Relaxed structures from a DFT study of these cases:
- (benzene)(1,3-cyclohexadiene)ruthenium adsorbed on a full inhibitor layer of aniline (bound by aniline → C6H6N* + ½ H2; 5.4 per nm²) on bare Cu(111)
- the reaction Ru(C6H6)(chd) → C12H13Ru* + H* (by C-H scission; Ru(C6H6)(chd) = (benzene)(1,3-cyclohexadiene)ruthenium) at a full inhibitor layer of aniline (bound by aniline → C6H6N* + ½ H2; 5.4 per nm²) on bare Cu(111)
- (benzene)(1,3-cyclohexadiene)ruthenium adsorbed on a full inhibitor layer of aniline (bound by aniline → C6H6N* + ½ H2; 5.4 per nm²), less one molecule per cell, on bare Cu(111)
- the reaction Ru(C6H6)(chd) → C12H13Ru* + H* (by C-H scission; Ru(C6H6)(chd) = (benzene)(1,3-cyclohexadiene)ruthenium) at a full inhibitor layer of aniline (bound by aniline → C6H6N* + ½ H2; 5.4 per nm²), less one molecule per cell, on bare Cu(111)

They can include metastable forms and reference structures, such as a clean host or a free molecule. Learned potentials proposed many of the starting structures, and made any amorphous part.

A slab (C42Cu108H42N7), relaxed in r2SCAN+rVV10 with the first 54 atoms held:
199
Lattice="13.0813 0 0 -6.5407 11.3288 0 0 0 27.5" pbc="T T F"
Cu 2.907 0 6
Cu 7.267 0 6
Cu 11.628 0 6
Cu 0.727 1.259 6
Cu 5.087 1.259 6
Cu 9.448 1.259 6
Cu -1.454 2.518 6
Cu 2.907 2.518 6
Cu 7.267 2.518 6
Cu 0.727 3.776 6
Cu 5.087 3.776 6
Cu 9.448 3.776 6
Cu -1.454 5.035 6
Cu 2.907 5.035 6
Cu 7.267 5.035 6
Cu -3.634 6.294 6
Cu 0.727 6.294 6
Cu 5.087 6.294 6
Cu -1.454 7.553 6
Cu 2.907 7.553 6
Cu 7.267 7.553 6
Cu -3.634 8.811 6
Cu 0.727 8.811 6
Cu 5.087 8.811 6
Cu -5.814 10.07 6
Cu -1.453 10.07 6
Cu 2.907 10.07 6
Cu 1.454 0 8.055
Cu 5.814 0 8.055
Cu 10.174 0 8.055
Cu -0.727 1.259 8.055
Cu 3.634 1.259 8.055
Cu 7.994 1.259 8.055
Cu 1.454 2.518 8.055
Cu 5.814 2.518 8.055
Cu 10.174 2.518 8.055
Cu -0.727 3.776 8.055
Cu 3.634 3.776 8.055
Cu 7.994 3.776 8.055
Cu -2.907 5.035 8.055
Cu 1.454 5.035 8.055
Cu 5.814 5.035 8.055
Cu -0.727 6.294 8.055
Cu 3.634 6.294 8.055
Cu 7.994 6.294 8.055
Cu -2.907 7.553 8.055
Cu 1.454 7.553 8.055
Cu 5.814 7.553 8.055
Cu -5.087 8.811 8.055
Cu -0.727 8.811 8.055
Cu 3.634 8.811 8.055
Cu -2.907 10.07 8.055
Cu 1.454 10.07 8.055
Cu 5.814 10.07 8.055
Cu 6.553 1.207 10.102
Cu 10.902 1.208 10.121
Cu 2.164 1.279 10.13
Cu -0.021 2.466 10.113
Cu 4.352 2.497 10.085
Cu 8.722 2.489 10.056
Cu 6.498 3.745 10.102
Cu 2.173 3.775 10.103
Cu 10.908 3.751 10.05
Cu 4.324 4.998 10.127
Cu 8.725 5.028 10.083
Cu -0.013 5.055 10.106
Cu -2.222 6.273 10.123
Cu 2.168 6.29 10.068
Cu 6.55 6.287 10.08
Cu 0.033 7.562 10.143
Cu 4.38 7.559 10.051
Cu -2.182 8.795 10.082
Cu 6.553 8.768 10.115
Cu 2.175 8.85 10.089
Cu -4.358 10.069 10.107
Cu -0.036 10.056 10.142
Cu 4.363 10.075 10.105
Cu -2.222 11.311 10.134
Cu 6.519 11.313 10.129
Cu -4.351 7.557 10.155
Cu 2.184 11.304 10.182
Cu 9.43 3.77 12.045
Cu 7.241 4.968 12.038
Cu 5.079 6.273 12.034
Cu 2.952 7.598 11.973
Cu 5.117 1.23 12.07
Cu 9.456 1.276 12.149
Cu 7.291 2.47 12.082
Cu 11.606 2.501 12.115
Cu 0.674 3.741 12.051
Cu -1.497 4.986 12.12
Cu -1.433 7.496 12.058
Cu 5.157 8.81 12.109
Cu 7.29 10.006 12.06
Cu 2.821 0.112 12.184
Cu 0.637 1.234 12.221
Cu 2.976 2.622 12.154
Cu 2.807 5.146 12.16
Cu 0.688 6.306 12.244
Cu -3.588 8.82 12.167
Cu 0.814 8.824 12.207
Cu -1.512 10.048 12.179
Cu 5.124 3.761 12.25
Cu 9.429 6.253 12.267
Cu 7.266 7.468 12.26
Cu 3.024 10.071 12.255
Cu 0.721 11.31 12.256
N 4.444 9.69 13.694
N 1.766 0.825 13.818
N 3.924 3.377 13.82
N 1.854 5.965 13.848
N -2.637 9.509 13.817
H 7.195 4.381 13.95
N 8.331 6.872 13.875
N 0.645 10.136 13.853
H 4.747 10.645 13.882
Cu 10.168 2.725 13.973
H 5.018 7.082 14.022
H 2.177 1.722 14.075
H 0.405 3.688 14.123
H 3.461 4.255 14.054
H 2.362 6.807 14.119
H -1.622 6.985 14.054
H -0.205 9.611 14.064
H -3.073 10.379 14.12
H -4.336 7.734 14.223
H 7.246 9.681 14.155
H 5.192 1.001 14.277
H 8.379 1.116 14.479
C 7.543 4.778 14.909
C 4.753 7.597 14.949
C 4.435 8.964 14.903
C 1.46 0.184 15.028
C 4.287 2.809 15.05
C 1.37 5.401 15.034
C 8.101 6.058 14.993
C -1.753 7.532 14.995
C -2.283 8.827 14.994
C 0.644 4.204 15.058
C -5.606 10.22 15.081
C 1.156 10.511 15.108
C 4.928 1.575 15.17
C 8.285 0.433 15.324
H 6.923 3 15.921
C 7.368 3.98 16.031
H -1.114 5.85 16.136
H 5.198 5.877 16.138
C 4.876 6.911 16.148
H 0.483 8.713 16.079
C 4.225 9.605 16.129
H 4.013 10.665 16.134
C 1.726 0.831 16.245
H 2.144 1.828 16.233
H -0.368 2.729 16.225
C 3.983 3.507 16.231
H 3.469 4.456 16.162
C -1.463 6.872 16.177
C -2.499 9.435 16.24
C 0.948 9.683 16.223
C 0.194 3.657 16.25
C 1.625 6.031 16.266
C 8.459 6.511 16.272
H 2.173 6.967 16.279
H 6.847 8.588 16.301
C 7.244 9.593 16.293
H -2.939 10.423 16.274
C 5.259 1.072 16.421
H -4.188 7.495 16.378
H 5.765 0.122 16.493
C 8.639 0.85 16.6
H 9.06 1.841 16.741
C 7.735 4.445 17.289
C 4.31 8.913 17.328
C 8.276 5.721 17.396
C -1.648 7.502 17.403
C 4.641 7.564 17.354
C -2.17 8.789 17.422
C 1.474 0.208 17.457
C 4.31 3 17.476
C 0.485 4.27 17.466
C 1.205 5.461 17.458
C 1.282 10.111 17.497
C -5.572 10.243 17.493
C 4.955 1.773 17.582
C 8.401 0.033 17.7
H 7.584 3.823 18.164
H -1.412 6.979 18.322
H 4.746 7.033 18.292
H 1.087 9.456 18.339
H 4.145 9.454 18.252
H 1.695 0.742 18.376
H 4.057 3.573 18.361
H 0.145 3.831 18.395
H 1.435 5.967 18.39
H 8.57 6.115 18.363
H -2.346 9.3 18.363
H 7.316 9.743 18.434
H 5.223 1.363 18.548
H 8.654 0.37 18.698

A slab (C54Cu108H56N7Ru), relaxed in r2SCAN+rVV10 with the first 54 atoms held:
226
Lattice="13.0813 0 0 -6.5407 11.3288 0 0 0 30" pbc="T T F"
Cu 2.907 0 6
Cu 7.267 0 6
Cu 11.628 0 6
Cu 0.727 1.259 6
Cu 5.087 1.259 6
Cu 9.448 1.259 6
Cu -1.454 2.518 6
Cu 2.907 2.518 6
Cu 7.267 2.518 6
Cu 0.727 3.776 6
Cu 5.087 3.776 6
Cu 9.448 3.776 6
Cu -1.454 5.035 6
Cu 2.907 5.035 6
Cu 7.267 5.035 6
Cu -3.634 6.294 6
Cu 0.727 6.294 6
Cu 5.087 6.294 6
Cu -1.454 7.553 6
Cu 2.907 7.553 6
Cu 7.267 7.553 6
Cu -3.634 8.811 6
Cu 0.727 8.811 6
Cu 5.087 8.811 6
Cu -5.814 10.07 6
Cu -1.453 10.07 6
Cu 2.907 10.07 6
Cu 1.454 0 8.056
Cu 5.814 0 8.056
Cu 10.174 0 8.056
Cu -0.727 1.259 8.056
Cu 3.634 1.259 8.056
Cu 7.994 1.259 8.056
Cu 1.454 2.518 8.056
Cu 5.814 2.518 8.056
Cu 10.174 2.518 8.056
Cu -0.727 3.776 8.056
Cu 3.634 3.776 8.056
Cu 7.994 3.776 8.056
Cu -2.907 5.035 8.056
Cu 1.454 5.035 8.056
Cu 5.814 5.035 8.056
Cu -0.727 6.294 8.056
Cu 3.634 6.294 8.056
Cu 7.994 6.294 8.056
Cu -2.907 7.553 8.056
Cu 1.454 7.553 8.056
Cu 5.814 7.553 8.056
Cu -5.087 8.811 8.056
Cu -0.727 8.811 8.056
Cu 3.634 8.811 8.056
Cu -2.907 10.07 8.056
Cu 1.454 10.07 8.056
Cu 5.814 10.07 8.056
Cu 2.161 6.298 10.045
Cu 4.402 7.556 10.035
Cu 6.544 1.218 10.091
Cu 10.899 1.211 10.116
Cu -0.016 2.475 10.113
Cu 4.345 2.507 10.086
Cu 8.734 2.5 10.094
Cu 10.903 3.729 10.106
Cu 2.156 3.781 10.112
Cu 6.505 3.75 10.105
Cu -0.03 5.04 10.101
Cu 4.325 5.005 10.118
Cu 8.738 5.007 10.116
Cu -2.219 6.26 10.121
Cu 6.571 6.275 10.087
Cu 0.014 7.558 10.116
Cu -2.188 8.801 10.082
Cu 6.569 8.767 10.113
Cu 2.173 8.85 10.067
Cu -4.358 10.07 10.108
Cu -0.046 10.056 10.121
Cu 4.369 10.075 10.087
Cu -2.225 11.316 10.129
Cu 6.527 11.317 10.135
Cu 2.149 1.291 10.151
Cu -4.339 7.538 10.159
Cu 2.173 11.301 10.151
Cu 2.995 7.615 11.925
Cu 5.109 6.282 12.029
Cu -1.458 7.492 12.042
Cu 5.105 1.245 12.064
Cu 9.426 1.251 12.126
Cu 7.288 2.468 12.084
Cu 0.662 3.758 12.091
Cu 7.267 4.946 12.072
Cu 2.814 5.177 12.122
Cu 0.816 8.807 12.143
Cu 5.171 8.832 12.095
Cu -5.779 10.009 12.07
Cu 2.825 0.114 12.166
Cu 11.598 2.459 12.189
Cu 2.961 2.67 12.164
Cu 9.478 3.706 12.204
Cu 5.14 3.772 12.229
Cu -1.502 4.96 12.178
Cu 0.637 6.282 12.171
Cu -3.592 8.81 12.165
Cu -1.536 10.057 12.181
Cu 3.014 10.084 12.213
Cu 0.69 11.295 12.209
Cu 0.646 1.251 12.33
Cu 9.435 6.21 12.294
Cu 7.28 7.47 12.253
H 12.245 1.275 13.062
N 4.445 9.821 13.617
N 1.925 6.2 13.674
N 1.949 0.82 13.841
N 3.962 3.501 13.809
H 2.33 7.134 13.796
N -2.672 9.447 13.844
N 0.526 10.036 13.758
H 4.768 10.777 13.763
N 8.359 6.868 13.869
H -0.306 9.473 13.944
H 3.54 4.402 14.03
H 2.437 1.681 14.078
H 7.449 4.298 14.077
H -1.572 6.962 14.064
H 5.191 7.293 14.054
H -3.104 10.322 14.135
H -4.297 7.738 14.18
H 5.066 1.068 14.274
Cu -2.041 3.598 14.273
H 7.183 9.801 14.257
H 8.203 1.065 14.376
H 0.93 3.808 14.529
C 4.828 7.803 14.949
C 4.404 9.136 14.851
C 4.303 2.939 15.046
C 7.506 4.859 15.015
C 1.627 5.805 14.981
C 8.009 6.164 15.028
C -1.767 7.476 15.012
C -2.336 8.755 15.019
C 0.929 10.475 15.029
C 1.553 0.263 15.06
C 8.018 0.415 15.231
C 4.847 1.658 15.168
C -5.644 10.364 15.16
C 1.154 4.533 15.313
H 2.209 7.726 15.74
H 12.193 1.335 16.019
C 1.872 6.731 16.003
H 0.22 8.702 16.008
C 4.034 9.782 16.035
H 3.707 10.811 15.991
H 6.728 3.22 16.138
H -1.044 5.811 16.138
H 2.363 1.892 16.2
C 10.998 3.151 16.166
C 4.063 3.666 16.223
C 7.102 4.233 16.184
H 3.669 4.671 16.15
H 5.287 6.142 16.204
C -1.471 6.806 16.188
C 4.909 7.154 16.168
C 0.653 9.681 16.15
C 1.855 0.94 16.253
C 8.168 6.777 16.279
H -4.47 7.761 16.326
C -2.593 9.337 16.273
H -3.047 10.318 16.316
C 5.102 1.119 16.417
H 6.627 8.876 16.449
C 7.119 9.833 16.399
H 5.513 0.124 16.485
C 8.227 0.889 16.512
H 8.595 1.896 16.634
C 11.493 1.903 16.628
C 1.045 4.18 16.648
H 0.739 3.176 16.912
H 9.903 4.87 16.921
C 10.225 3.857 17.129
C 1.736 6.378 17.326
C 4.557 7.816 17.338
C 4.104 9.126 17.257
C 7.18 4.893 17.406
C 7.744 6.161 17.446
C -1.723 7.4 17.421
C -2.284 8.672 17.449
C 0.882 10.153 17.429
C 1.538 0.405 17.488
C 4.315 3.118 17.47
C 7.924 0.104 17.62
C 4.835 1.835 17.578
C -5.642 10.503 17.575
C 1.361 5.085 17.652
C 11.081 1.308 17.844
H 11.469 0.333 18.11
H 1.955 7.104 18.1
H 3.805 9.657 18.154
C 9.741 3.265 18.321
H 6.826 4.406 18.306
H -1.492 6.863 18.334
H 4.634 7.31 18.293
H 0.631 9.524 18.277
H 1.808 0.958 18.381
H 4.109 3.712 18.354
H 7.857 6.689 18.388
H -2.498 9.159 18.395
H 5.038 1.393 18.546
H 7.19 10.063 18.534
H 8.042 0.497 18.62
C 10.121 1.946 18.676
H 1.347 4.779 18.679
Ru -1.221 3.126 18.823
H 9.069 3.824 18.959
H 9.717 1.454 19.549
H 1.504 3.133 19.742
H 0.205 1.013 19.992
C 0.488 3.134 20.124
H 0.128 5.319 20.124
C -0.259 1.938 20.328
C -0.265 4.331 20.329
H -2.28 4.98 20.636
C -1.628 4.109 20.679
H 11.26 0.928 21.385
C 11.907 1.798 21.526
H 10.005 2.855 21.628
C 11.073 3.074 21.716
H -0.573 1.585 22.419
H -1.868 3.492 22.72

A slab (C54Cu108H56N7Ru), relaxed in r2SCAN+rVV10 with the first 54 atoms held:
226
Lattice="13.0813 0 0 -6.5407 11.3288 0 0 0 30" pbc="T T F"
Cu 2.907 0 6
Cu 7.267 0 6
Cu 11.628 0 6
Cu 0.727 1.259 6
Cu 5.087 1.259 6
Cu 9.448 1.259 6
Cu -1.454 2.518 6
Cu 2.907 2.518 6
Cu 7.267 2.518 6
Cu 0.727 3.776 6
Cu 5.087 3.776 6
Cu 9.448 3.776 6
Cu -1.454 5.035 6
Cu 2.907 5.035 6
Cu 7.267 5.035 6
Cu -3.634 6.294 6
Cu 0.727 6.294 6
Cu 5.087 6.294 6
Cu -1.454 7.553 6
Cu 2.907 7.553 6
Cu 7.267 7.553 6
Cu -3.634 8.811 6
Cu 0.727 8.811 6
Cu 5.087 8.811 6
Cu -5.814 10.07 6
Cu -1.453 10.07 6
Cu 2.907 10.07 6
Cu 1.454 0 8.056
Cu 5.814 0 8.056
Cu 10.174 0 8.056
Cu -0.727 1.259 8.056
Cu 3.634 1.259 8.056
Cu 7.994 1.259 8.056
Cu 1.454 2.518 8.056
Cu 5.814 2.518 8.056
Cu 10.174 2.518 8.056
Cu -0.727 3.776 8.056
Cu 3.634 3.776 8.056
Cu 7.994 3.776 8.056
Cu -2.907 5.035 8.056
Cu 1.454 5.035 8.056
Cu 5.814 5.035 8.056
Cu -0.727 6.294 8.056
Cu 3.634 6.294 8.056
Cu 7.994 6.294 8.056
Cu -2.907 7.553 8.056
Cu 1.454 7.553 8.056
Cu 5.814 7.553 8.056
Cu -5.087 8.811 8.056
Cu -0.727 8.811 8.056
Cu 3.634 8.811 8.056
Cu -2.907 10.07 8.056
Cu 1.454 10.07 8.056
Cu 5.814 10.07 8.056
Cu 2.166 6.298 10.043
Cu 4.401 7.559 10.036
Cu 6.548 1.216 10.092
Cu 2.165 1.287 10.131
Cu -0.023 2.466 10.117
Cu 4.349 2.507 10.084
Cu 8.731 2.498 10.085
Cu 10.894 3.74 10.08
Cu 2.155 3.781 10.113
Cu 6.504 3.751 10.105
Cu -0.024 5.042 10.098
Cu 4.329 5.005 10.114
Cu 8.738 5.006 10.118
Cu -2.216 6.246 10.143
Cu 6.572 6.276 10.085
Cu 0.016 7.561 10.115
Cu -2.187 8.799 10.081
Cu 6.567 8.768 10.115
Cu 2.171 8.852 10.067
Cu -4.356 10.069 10.105
Cu -0.048 10.056 10.125
Cu 4.365 10.075 10.088
Cu -2.225 11.315 10.133
Cu 6.522 11.313 10.131
Cu 10.915 1.216 10.164
Cu -4.34 7.544 10.153
Cu 2.173 11.301 10.153
Cu 2.99 7.621 11.923
Cu 5.103 6.287 12.026
Cu -1.45 7.498 12.044
Cu 5.104 1.243 12.064
Cu 9.428 1.26 12.131
Cu 7.278 2.462 12.082
Cu 0.676 3.743 12.095
Cu 7.256 4.954 12.071
Cu 2.822 5.169 12.116
Cu 0.817 8.813 12.15
Cu 5.168 8.845 12.1
Cu -5.779 10.013 12.067
Cu 2.832 0.118 12.18
Cu 0.651 1.234 12.209
Cu 11.58 2.481 12.182
Cu 2.979 2.662 12.16
Cu 9.444 3.708 12.188
Cu 5.141 3.773 12.237
Cu -1.505 4.979 12.201
Cu 0.667 6.304 12.164
Cu 7.276 7.478 12.248
Cu -3.595 8.816 12.162
Cu -1.54 10.06 12.19
Cu 3.012 10.093 12.216
Cu 0.693 11.297 12.216
Cu 9.428 6.217 12.281
H -0.786 3.757 13.201
N 4.426 9.809 13.636
N 1.959 6.175 13.678
N 1.779 0.841 13.807
N 3.946 3.481 13.809
H 2.388 7.097 13.807
N -2.707 9.465 13.849
N 0.509 10.038 13.763
H 4.732 10.766 13.804
N 8.348 6.857 13.861
H -0.32 9.467 13.941
H 2.237 1.722 14.036
H 7.474 4.272 14.038
H 3.536 4.387 14.032
H -1.602 6.982 14.046
H 5.196 7.287 14.035
H -4.318 7.729 14.183
H -3.147 10.332 14.152
H 5.016 1.031 14.261
H 7.09 9.786 14.261
H 8.196 1.058 14.418
Cu -1.872 3.463 14.449
H 1.03 3.767 14.549
C 4.817 7.775 14.936
C 4.381 9.105 14.859
C 1.449 0.264 15.041
C 4.273 2.906 15.042
C 7.511 4.827 14.982
C 1.634 5.793 14.984
C 7.999 6.137 15.011
C -1.805 7.482 15
C -2.377 8.76 15.019
C 0.903 10.465 15.042
C 4.801 1.618 15.158
C -5.717 10.35 15.157
C 7.996 0.399 15.263
C 1.18 4.516 15.323
H 2.178 7.728 15.733
C 1.839 6.734 15.999
H 0.176 8.684 15.991
H 3.659 10.752 16.028
H 6.728 3.171 16.078
C 7.098 4.185 16.138
H -1.086 5.803 16.111
C 4.894 7.103 16.143
C 3.998 9.725 16.053
C 1.784 0.94 16.223
H 2.282 1.897 16.157
C 4.041 3.63 16.224
H 3.659 4.639 16.158
H 5.28 6.093 16.162
C -1.518 6.796 16.169
C 0.612 9.659 16.15
H 12.124 1.162 16.275
C 10.984 3.019 16.328
C 8.141 6.739 16.269
H 8.573 7.727 16.329
C -2.646 9.324 16.277
H -3.106 10.302 16.328
C 5.056 1.071 16.404
C 7.086 9.815 16.406
H 5.463 0.075 16.468
H 6.608 8.851 16.469
C 8.197 0.855 16.554
H 8.572 1.857 16.696
C 1.012 4.186 16.657
C 11.424 1.767 16.844
H 0.698 3.186 16.924
H 9.897 4.784 16.98
C 10.196 3.775 17.239
C 1.659 6.399 17.323
C 4.528 7.739 17.322
C 4.065 9.046 17.263
C 7.161 4.833 17.368
C 7.716 6.105 17.425
C -1.776 7.376 17.407
C -2.34 8.647 17.447
C 0.831 10.112 17.437
C 1.506 0.401 17.468
C 4.286 3.072 17.468
C 7.879 0.057 17.648
C 4.795 1.784 17.569
C -5.659 10.494 17.571
C 1.272 5.112 17.656
C 10.945 1.214 18.054
H 1.847 7.14 18.091
H 3.751 9.556 18.167
H 6.804 4.333 18.259
H -1.548 6.83 18.316
H 4.599 7.214 18.268
H 0.568 9.474 18.274
H 11.288 0.232 18.357
H 1.794 0.958 18.353
C 9.683 3.242 18.447
H 4.084 3.662 18.355
H 7.818 6.622 18.375
H -2.559 9.123 18.397
H 4.996 1.334 18.535
H 7.199 10.055 18.538
H 7.994 0.436 18.654
H 1.196 4.826 18.686
C 10.005 1.919 18.851
Ru -1.287 3.033 18.939
H 9.026 3.846 19.06
H 9.57 1.477 19.737
H 1.484 3.112 19.722
H 0.256 0.954 20.019
C 0.488 3.08 20.154
H 0.073 5.255 20.195
C -0.216 1.863 20.383
C -0.285 4.254 20.404
C -1.619 3.992 20.828
H -2.293 4.847 20.833
H 11.358 0.813 21.476
C 12.007 1.682 21.618
H 10.106 2.714 21.878
C 11.175 2.945 21.882
H -0.436 1.444 22.478
H -1.692 3.358 22.875

A slab (C42Cu108H42N7), relaxed in r2SCAN+rVV10 with the first 54 atoms held:
199
Lattice="13.0813 0 0 -6.5407 11.3288 0 0 0 27.5" pbc="T T F"
Cu 2.907 0 6
Cu 7.267 0 6
Cu 11.628 0 6
Cu 0.727 1.259 6
Cu 5.087 1.259 6
Cu 9.448 1.259 6
Cu -1.454 2.518 6
Cu 2.907 2.518 6
Cu 7.267 2.518 6
Cu 0.727 3.776 6
Cu 5.087 3.776 6
Cu 9.448 3.776 6
Cu -1.454 5.035 6
Cu 2.907 5.035 6
Cu 7.267 5.035 6
Cu -3.634 6.294 6
Cu 0.727 6.294 6
Cu 5.087 6.294 6
Cu -1.454 7.553 6
Cu 2.907 7.553 6
Cu 7.267 7.553 6
Cu -3.634 8.811 6
Cu 0.727 8.811 6
Cu 5.087 8.811 6
Cu -5.814 10.07 6
Cu -1.453 10.07 6
Cu 2.907 10.07 6
Cu 1.454 0 8.055
Cu 5.814 0 8.055
Cu 10.174 0 8.055
Cu -0.727 1.259 8.055
Cu 3.634 1.259 8.055
Cu 7.994 1.259 8.055
Cu 1.454 2.518 8.055
Cu 5.814 2.518 8.055
Cu 10.174 2.518 8.055
Cu -0.727 3.776 8.055
Cu 3.634 3.776 8.055
Cu 7.994 3.776 8.055
Cu -2.907 5.035 8.055
Cu 1.454 5.035 8.055
Cu 5.814 5.035 8.055
Cu -0.727 6.294 8.055
Cu 3.634 6.294 8.055
Cu 7.994 6.294 8.055
Cu -2.907 7.553 8.055
Cu 1.454 7.553 8.055
Cu 5.814 7.553 8.055
Cu -5.087 8.811 8.055
Cu -0.727 8.811 8.055
Cu 3.634 8.811 8.055
Cu -2.907 10.07 8.055
Cu 1.454 10.07 8.055
Cu 5.814 10.07 8.055
Cu 10.9 3.749 10.045
Cu 4.382 7.556 10.05
Cu 6.549 1.205 10.093
Cu 10.905 1.208 10.135
Cu 2.162 1.279 10.13
Cu -0.025 2.466 10.113
Cu 4.349 2.499 10.085
Cu 8.728 2.496 10.073
Cu 6.495 3.747 10.099
Cu 2.168 3.773 10.103
Cu 4.323 4.998 10.127
Cu 8.735 5.022 10.103
Cu -0.007 5.055 10.088
Cu -2.222 6.282 10.106
Cu 2.172 6.291 10.067
Cu 6.556 6.282 10.083
Cu 0.035 7.563 10.144
Cu -2.185 8.801 10.081
Cu 2.175 8.847 10.089
Cu 6.556 8.763 10.116
Cu -4.358 10.065 10.107
Cu -0.038 10.054 10.142
Cu 4.366 10.07 10.106
Cu -2.227 11.311 10.132
Cu 6.52 11.309 10.128
Cu -4.346 7.548 10.169
Cu 2.182 11.293 10.167
Cu 0.661 3.743 12.05
Cu 7.247 4.955 12.045
Cu 5.082 6.268 12.035
Cu -1.429 7.515 12.05
Cu 2.951 7.593 11.974
Cu 5.109 1.232 12.063
Cu 9.441 1.266 12.122
Cu 7.277 2.468 12.068
Cu 11.582 2.503 12.122
Cu 9.435 3.728 12.11
Cu -1.476 5.025 12.067
Cu 5.162 8.8 12.107
Cu 7.29 10.001 12.06
Cu 2.813 0.113 12.182
Cu 0.627 1.239 12.217
Cu 2.968 2.622 12.156
Cu 2.802 5.141 12.157
Cu 0.696 6.316 12.239
Cu -3.586 8.819 12.174
Cu 0.815 8.832 12.212
Cu -1.512 10.054 12.18
Cu 0.713 11.312 12.237
Cu 5.117 3.761 12.251
Cu 9.45 6.229 12.318
Cu 7.279 7.456 12.259
Cu 3.029 10.063 12.253
N 4.431 9.632 13.708
N 1.747 0.822 13.82
N 3.915 3.392 13.821
N -2.639 9.544 13.818
N 1.838 5.929 13.86
N 8.33 6.894 13.889
N 0.677 10.163 13.852
H 4.731 10.58 13.928
Cu -2.204 3.859 13.983
H 7.241 4.381 13.968
H 5.082 7.036 13.989
H 2.175 1.71 14.077
H 0.493 3.588 14.11
H 3.447 4.268 14.054
H 2.358 6.759 14.142
H -1.599 7.04 14.053
H -0.168 9.647 14.101
H -3.078 10.414 14.115
H -4.346 7.761 14.235
H 7.193 9.693 14.152
H 5.229 1.044 14.263
H 8.569 1.114 14.313
C 7.552 4.799 14.932
C 4.763 7.516 14.919
C 4.408 8.874 14.898
C 1.43 0.183 15.029
C 4.276 2.821 15.049
C 0.62 4.151 15.037
C 1.328 5.364 15.03
C 8.097 6.085 15.011
C -1.746 7.578 14.995
C -2.283 8.869 14.996
C -5.655 10.227 15.079
C 1.219 10.596 15.073
C 8.425 0.494 15.199
C 4.944 1.601 15.16
H 6.938 3.027 15.954
C 7.363 4.015 16.06
H 5.226 5.779 16.074
H -1.121 5.891 16.135
C 4.873 6.802 16.102
C 4.15 9.475 16.134
C 1.703 0.824 16.248
H 2.138 1.814 16.239
H -0.401 2.657 16.184
C 3.949 3.498 16.237
C 0.129 3.604 16.218
H 3.415 4.437 16.176
C -1.47 6.913 16.176
H 0.476 8.897 16.167
C -2.505 9.475 16.243
C 0.986 9.852 16.242
H 3.917 10.531 16.163
C 1.544 5.993 16.27
C 8.437 6.554 16.289
H 2.084 6.934 16.296
H 6.775 8.601 16.297
C 7.182 9.602 16.291
H -2.946 10.462 16.278
C 8.812 0.975 16.441
C 5.283 1.095 16.407
H -4.216 7.542 16.39
H 5.812 0.158 16.47
H 9.298 1.943 16.506
C 7.705 4.497 17.318
C 4.594 7.417 17.318
C 4.227 8.757 17.318
C 0.374 4.228 17.438
C 1.098 5.418 17.449
C 8.241 5.776 17.419
C -1.661 7.537 17.405
C -2.179 8.827 17.424
C 1.438 0.204 17.459
C 4.286 2.988 17.478
C -5.629 10.248 17.492
C 1.352 10.349 17.483
C 8.536 0.251 17.597
C 4.96 1.776 17.574
H 7.546 3.882 18.197
H 4.693 6.863 18.245
H -1.434 7.01 18.323
H 4.026 9.27 18.252
H 1.664 0.733 18.379
H 4.02 3.548 18.368
H 0.015 3.786 18.36
H 1.304 5.92 18.388
H 8.52 6.181 18.386
H -2.358 9.335 18.366
H 7.25 9.749 18.432
H 1.132 9.764 18.369
H 5.24 1.365 18.537
H 8.815 0.641 18.568
